rutile TiO2 (P42/mnm), +1.5% shear strain between [001] and [100] | HSE03 | calculated smallest direct gap 3.095 eV [experiment: unstrained TiO2 (rutile, P42/mnm): smallest direct gap 3.2 eV]